First-principles data

compound, space group, functional, electronic density of states near the Fermi level (within about 0.4 eV) [states/eV per atom]
Zr3Hf2YN6, P-1, DFT (LDA), 0.299